[HSE06+SOC] CdIn4P4S [R3m], hole-type charge carriers: Seebeck coefficient at 900 K and a carrier concentration of 1e+18 cm⁻³ = 620 μV/K, Seebeck coefficient at 900 K and a carrier concentration of 1e+19 cm⁻³ = 423 μV/K, Seebeck coefficient at 900 K and a carrier concentration of 1e+20 cm⁻³ = 233 μV/K, Seebeck coefficient at 900 K and a carrier concentration of 1e+21 cm⁻³ = 94 μV/K
[r2SCAN+rVV10] AsSe2 [C2/m] (remark: has imaginary modes; without LO-TO splitting): highest Γ-point phonon frequency = 281 cm⁻¹